Simulation summary

| compound | system | functional | remark | H binding energy with EF at the valence band edge of a-InGaZnO4 (free-atom reference, positive = bound) [eV] |
|---|---|---|---|---|
| N on O's site with added H near the interface of amorphous SiO2 on amorphous InGaZnO4 (model 2) | 1.5 Å into the amorphous InGaZnO4 from interface 1 | DFT-r2SCAN | one site in one model; an unsure charge correction; the passivant doesn't stay bonded at the defect; a nearby site is lower; a lower state of another sort isn't counted; includes a wider rearrangement of the stack; its depth differs with its charge; not checked against measurements | 5.42 |